Calculated properties

[Boltzmann transport at a constant relaxation time (r2SCAN's bands fitted to HSE06's, with spin-orbit coupling)] marcasite-type RuTe2 (Pnnm), temperature: 600, bands: hse06, doping: 21: Seebeck coefficient with 10²¹ holes per cm³ at 600 K from the bands alone = 53 μV/K, conductivity mass with 10²¹ holes per cm³ at 600 K = 0.80 mₑ, complexity factor with 10²¹ holes per cm³ at 600 K = 1.2, peak power factor with holes at 600 K for 10 fs = 12.7 μW/(cm K²), peak power factor with holes at 600 K for 10 fs along the best axis = 15.2 μW/(cm K²), ratio of the best axis's peak power factor with holes at 600 K to the worst axis's at that doping = 1.6
[Boltzmann transport at a constant relaxation time (r2SCAN's bands fitted to HSE06's, with spin-orbit coupling)] Co5Ge5Li3Ta2Ti3 (R3m), temperature: 600, bands: hse06, doping: 21: Seebeck coefficient with 10²¹ holes per cm³ at 600 K from the bands alone = 177 μV/K, conductivity mass with 10²¹ holes per cm³ at 600 K = 2.45 mₑ, complexity factor with 10²¹ holes per cm³ at 600 K = 2.0, peak power factor with holes at 600 K for 10 fs = 36.1 μW/(cm K²), peak power factor with holes at 600 K for 10 fs along the best axis = 46.5 μW/(cm K²), ratio of the best axis's peak power factor with holes at 600 K to the worst axis's at that doping = 2.8
[Boltzmann transport at a constant relaxation time (r2SCAN's bands fitted to HSE06's, with spin-orbit coupling)] N2Pt (Pa-3), temperature: 600, bands: hse06, doping: 21: Seebeck coefficient with 10²¹ holes per cm³ at 600 K from the bands alone = 109 μV/K, conductivity mass with 10²¹ holes per cm³ at 600 K = 0.42 mₑ, complexity factor with 10²¹ holes per cm³ at 600 K = 10.5, peak power factor with holes at 600 K for 10 fs = 80.4 μW/(cm K²), peak power factor with holes at 600 K for 10 fs along the best axis = 80.4 μW/(cm K²), ratio of the best axis's peak power factor with holes at 600 K to the worst axis's at that doping = 1.0
[Boltzmann transport at a constant relaxation time (r2SCAN's bands fitted to HSE06's, with spin-orbit coupling)] Ca2NiO4 (Pbam), temperature: 600, bands: hse06, doping: 21: Seebeck coefficient with 10²¹ holes per cm³ at 600 K from the bands alone = 182 μV/K, conductivity mass with 10²¹ holes per cm³ at 600 K = 3.76 mₑ, complexity factor with 10²¹ holes per cm³ at 600 K = 1.1, peak power factor with holes at 600 K for 10 fs = 24.9 μW/(cm K²), peak power factor with holes at 600 K for 10 fs along the best axis = 47.2 μW/(cm K²), ratio of the best axis's peak power factor with holes at 600 K to the worst axis's at that doping = 4.8
[Boltzmann transport at a constant relaxation time (r2SCAN's bands fitted to HSE06's, with spin-orbit coupling)] IrP4Rh3Te4 (R3), temperature: 600, bands: hse06, doping: 21: Seebeck coefficient with 10²¹ holes per cm³ at 600 K from the bands alone = 80 μV/K, conductivity mass with 10²¹ holes per cm³ at 600 K = 0.51 mₑ, complexity factor with 10²¹ holes per cm³ at 600 K = 4.6, peak power factor with holes at 600 K for 10 fs = 46.9 μW/(cm K²), peak power factor with holes at 600 K for 10 fs along the best axis = 47.7 μW/(cm K²), ratio of the best axis's peak power factor with holes at 600 K to the worst axis's at that doping = 1.1
[Boltzmann transport at a constant relaxation time (r2SCAN's bands fitted to HSE06's, with spin-orbit coupling)] β-Li3Sb, temperature: 600, bands: hse06, doping: 21: Seebeck coefficient with 10²¹ holes per cm³ at 600 K from the bands alone = 75 μV/K, conductivity mass with 10²¹ holes per cm³ at 600 K = 0.52 mₑ, complexity factor with 10²¹ holes per cm³ at 600 K = 3.9, peak power factor with holes at 600 K for 10 fs = 33.7 μW/(cm K²), peak power factor with holes at 600 K for 10 fs along the best axis = 33.7 μW/(cm K²), ratio of the best axis's peak power factor with holes at 600 K to the worst axis's at that doping = 1.0
[Boltzmann transport at a constant relaxation time (r2SCAN's bands fitted to HSE06's, with spin-orbit coupling)] 3R-AlCuO2, temperature: 600, bands: hse06, doping: 21: Seebeck coefficient with 10²¹ holes per cm³ at 600 K from the bands alone = 267 μV/K, conductivity mass with 10²¹ holes per cm³ at 600 K = 2.12 mₑ, complexity factor with 10²¹ holes per cm³ at 600 K = 7.9, peak power factor with holes at 600 K for 10 fs = 94.8 μW/(cm K²), peak power factor with holes at 600 K for 10 fs along the best axis = 130.2 μW/(cm K²), ratio of the best axis's peak power factor with holes at 600 K to the worst axis's at that doping = 5.3
[Boltzmann transport at a constant relaxation time (r2SCAN's bands fitted to HSE06's, with spin-orbit coupling)] Cs2PtTe2 (Immm), temperature: 600, bands: hse06, doping: 21: Seebeck coefficient with 10²¹ holes per cm³ at 600 K from the bands alone = 136 μV/K, conductivity mass with 10²¹ holes per cm³ at 600 K = 1.27 mₑ, complexity factor with 10²¹ holes per cm³ at 600 K = 3.0, peak power factor with holes at 600 K for 10 fs = 41.1 μW/(cm K²), peak power factor with holes at 600 K for 10 fs along the best axis = 90.6 μW/(cm K²), ratio of the best axis's peak power factor with holes at 600 K to the worst axis's at that doping = 26.6
[Boltzmann transport at a constant relaxation time (r2SCAN's bands fitted to HSE06's, with spin-orbit coupling)] AuClCs2 (Fm-3m), temperature: 600, bands: hse06, doping: 21: Seebeck coefficient with 10²¹ holes per cm³ at 600 K from the bands alone = 230 μV/K, conductivity mass with 10²¹ holes per cm³ at 600 K = 7.01 mₑ, complexity factor with 10²¹ holes per cm³ at 600 K = 0.8, peak power factor with holes at 600 K for 10 fs = 21.3 μW/(cm K²), peak power factor with holes at 600 K for 10 fs along the best axis = 21.3 μW/(cm K²), ratio of the best axis's peak power factor with holes at 600 K to the worst axis's at that doping = 1.0
[Boltzmann transport at a constant relaxation time (r2SCAN's bands fitted to HSE06's, with spin-orbit coupling)] As2S3 (P63cm), temperature: 600, bands: hse06, doping: 21: Seebeck coefficient with 10²¹ holes per cm³ at 600 K from the bands alone = 66 μV/K, conductivity mass with 10²¹ holes per cm³ at 600 K = 1.26 mₑ, complexity factor with 10²¹ holes per cm³ at 600 K = 0.8, peak power factor with holes at 600 K for 10 fs = 13.8 μW/(cm K²), peak power factor with holes at 600 K for 10 fs along the best axis = 20.0 μW/(cm K²), ratio of the best axis's peak power factor with holes at 600 K to the worst axis's at that doping = 1.9
[Boltzmann transport at a constant relaxation time (r2SCAN's bands fitted to HSE06's, with spin-orbit coupling)] sperrylite (As2Pt), temperature: 600, bands: hse06, doping: 21: Seebeck coefficient with 10²¹ holes per cm³ at 600 K from the bands alone = 89 μV/K, conductivity mass with 10²¹ holes per cm³ at 600 K = 0.30 mₑ, complexity factor with 10²¹ holes per cm³ at 600 K = 12.0, peak power factor with holes at 600 K for 10 fs = 76.5 μW/(cm K²), peak power factor with holes at 600 K for 10 fs along the best axis = 76.5 μW/(cm K²), ratio of the best axis's peak power factor with holes at 600 K to the worst axis's at that doping = 1.0
[Boltzmann transport at a constant relaxation time (r2SCAN's bands fitted to HSE06's, with spin-orbit coupling)] BaPbSr2Te4 (Pmmm), temperature: 600, bands: hse06, doping: 21: Seebeck coefficient with 10²¹ holes per cm³ at 600 K from the bands alone = 132 μV/K, conductivity mass with 10²¹ holes per cm³ at 600 K = 0.92 mₑ, complexity factor with 10²¹ holes per cm³ at 600 K = 4.6, peak power factor with holes at 600 K for 10 fs = 59.0 μW/(cm K²), peak power factor with holes at 600 K for 10 fs along the best axis = 111.9 μW/(cm K²), ratio of the best axis's peak power factor with holes at 600 K to the worst axis's at that doping = 3.8
[Boltzmann transport at a constant relaxation time (r2SCAN's bands fitted to HSE06's, with spin-orbit coupling)] CsCu3O2 (P-3m1), temperature: 600, bands: hse06, doping: 21: Seebeck coefficient with 10²¹ holes per cm³ at 600 K from the bands alone = 129 μV/K, conductivity mass with 10²¹ holes per cm³ at 600 K = 1.36 mₑ, complexity factor with 10²¹ holes per cm³ at 600 K = 2.5, peak power factor with holes at 600 K for 10 fs = 35.2 μW/(cm K²), peak power factor with holes at 600 K for 10 fs along the best axis = 53.0 μW/(cm K²), ratio of the best axis's peak power factor with holes at 600 K to the worst axis's at that doping = 383.4
[Boltzmann transport at a constant relaxation time (r2SCAN's bands fitted to HSE06's, with spin-orbit coupling)] full-Heusler Fe2TiGe (Fm-3m), temperature: 600, bands: hse06, doping: 21: Seebeck coefficient with 10²¹ holes per cm³ at 600 K from the bands alone = 76 μV/K, conductivity mass with 10²¹ holes per cm³ at 600 K = 0.68 mₑ, complexity factor with 10²¹ holes per cm³ at 600 K = 2.7, peak power factor with holes at 600 K for 10 fs = 25.6 μW/(cm K²), peak power factor with holes at 600 K for 10 fs along the best axis = 25.6 μW/(cm K²), ratio of the best axis's peak power factor with holes at 600 K to the worst axis's at that doping = 1.0
[Boltzmann transport at a constant relaxation time (r2SCAN's bands fitted to HSE06's, with spin-orbit coupling)] GeSi2 (R-3), temperature: 600, bands: hse06, doping: 21: Seebeck coefficient with 10²¹ holes per cm³ at 600 K from the bands alone = 41 μV/K, conductivity mass with 10²¹ holes per cm³ at 600 K = 0.71 mₑ, complexity factor with 10²¹ holes per cm³ at 600 K = 1.0, peak power factor with holes at 600 K for 10 fs = 17.6 μW/(cm K²), peak power factor with holes at 600 K for 10 fs along the best axis = 30.1 μW/(cm K²), ratio of the best axis's peak power factor with holes at 600 K to the worst axis's at that doping = 2.7
[Boltzmann transport at a constant relaxation time (r2SCAN's bands fitted to HSE06's, with spin-orbit coupling)] NiSiO4 (P-3m1), temperature: 600, bands: hse06, doping: 21: Seebeck coefficient with 10²¹ holes per cm³ at 600 K from the bands alone = 131 μV/K, conductivity mass with 10²¹ holes per cm³ at 600 K = 3.62 mₑ, complexity factor with 10²¹ holes per cm³ at 600 K = 0.6, peak power factor with holes at 600 K for 10 fs = 14.7 μW/(cm K²), peak power factor with holes at 600 K for 10 fs along the best axis = 22.1 μW/(cm K²), ratio of the best axis's peak power factor with holes at 600 K to the worst axis's at that doping = 566.4